DFT results

Within r²SCAN, interstitial H in OsB2 (P63/mmc) is found to have a binding energy of one added H atom of -1.93 eV, a volume that one added H atom takes up of 3.4 Å³ and a change of the cell's net moment with one H atom added of 0.00 μB.
Within r²SCAN, interstitial H in YPt2Si2 (P4/nmm) is found to have a binding energy of one added H atom of -0.55 eV, a volume that one added H atom takes up of 1.9 Å³ and a change of the cell's net moment with one H atom added of 0.00 μB.
Hydrogen in an interstitial position in Ba₃MgAl₈ (P4/mmm) was studied in r²SCAN, where its binding energy of one added H atom equals 0.74 eV and its volume that one added H atom takes up equals -8.7 Å³.
Within r²SCAN, hydrogen in an interstitial position in Ca₃YNi₆ (Cm) is found to have a binding energy of one added H atom of 0.48 eV, a volume that one added H atom takes up of 5.1 Å³ and a change of the cell's net moment with one H atom added of 0.00 μB.